DFT results

crystal, symmetry, theory, formation enthalpy [eV per atom]
CdSn₂O₂I₂, "C2/m, monoclinic", LDA, -1.37
Mg2PdAl, P4/mmm, OFR2, -0.37